2H-tungsten(IV) selenide in P6_3/mmc, No. 194, Mo(W)–P(Se) pair, 2H polytype, at the measured lattice, charge -1, Cs symmetry
functional: RPBE
mean distance from P to 2 W neighbours (for the defect's P): 2.447 Å